| Crystal | Symmetry | Case | Functional | Result |
|---|---|---|---|---|
| Rh₅Ge₂Si (100) | Pbam, orthorhombic | film thickness 5.4 Å | DFT-r2SCAN | work function 4.5 eV |
| Ti₆PdSn | Pm3̄, cubic | Zr at the Ti position (Zr_Ti), 1 out of 24 | DFT-HSE06 | density of electronic states g(E) within roughly 0.4 eV on either side of the Fermi level 0.629 states/eV per atom |
| ordered Sn₀.₃₇₅Ge₀.₆₂₅ | Pmm2, orthorhombic | Bi at the Sn position (Bi_Sn) (site 1 of 3), 1 out of 12 | DFT-PBEsol | density of electronic states g(E) within roughly 0.4 eV on either side of the Fermi level 0.186 states/eV per atom |
| Ru₂CoCu₂Al₅ | P4mm, tetragonal | neutral Al-on-Ru antisite defect (Al_Ru) (next to 8 Al, 1 Co and 5 Ru), cell size N_atoms = 40 | r2SCAN+rVV10 | density of electronic states g(E) within roughly 0.4 eV on either side of the Fermi level 0.235 states/eV per atom; spin polarization near the Fermi level 10.31 %; net magnetic moment of the simulation cell (spin only) 1.97 Bohr magnetons; maximum local spin moment 0.852 Bohr magnetons |